Formula & System & Functional & Remark & Thermochemical reaction threshold ΔE(0 K) [eV] \\
\hline
gas-phase dissociative ionization e⁻ + RhCp(CO)(CNMe) → Rh(CO)(CNMe)⁺ + Cp + 2 e⁻ & CNMe: methyl isocyanide & ωB97M-V//ωB97X-D3(BJ) & not checked against measurements; a ground state's spin is unsure & 10.22 \\
gas-phase dissociative ionization e⁻ + GaEtCl2 → GaCl2 + C2H5⁺ + 2 e⁻ & - & CCSD(T)//ωB97X-D3(BJ) & not checked against measurements & 11.20 \\
gas-phase dissociative ionization e⁻ + Zr(CH2Ph)Cl3 → Zr(CH2Ph)Cl2 + Cl⁺ + 2 e⁻ & - & r2SCAN-D4//ωB97X-D3(BJ) & not checked against measurements & 17.78 \\
dissociative electron attachment to gas-phase C2H3Cl yielding CH2CCl⁻ + H & parent molecule: chloroethylene & r2SCAN-D4//ωB97X-D3(BJ) & not checked against measurements & 2.88 \\